Q: What does r2SCAN on HSE06 geometries give for an Au_Si center in diamond cubic Si (charge 0, spin 1/2, about C1 symmetry, nucleus: Si with 4 Si at 2.35 to 2.36 Å, 7.79 Å from the atom with the most spin) (remark: not the lowest state that a search found; the ground state is unsure; the isotropic part lacks core polarization)?
A: The ²⁹Si isotropic hyperfine coupling constant is -22.1 MHz and the silicon-29 dipolar hyperfine coupling constant (A∥ − A_iso)/2 is -4.27 MHz.

Task: estimate the r2SCAN+rVV10 result for a free-standing (100) film of 4 cation layers cut from α-PbO2-type (Pbcn) TiO2 (indexed on a 4.5 × 5.5 × 4.9 Å cell, bare) (remark: not checked against measurements; these methods wrongly put other TiO2 phases below rutile).
Answer: energy relative to bulk rutile (P42/mnm) 690.6 meV per cation and E_bulk(parent crystal) − E_bulk(rutile, P42/mnm) -26.6 meV per cation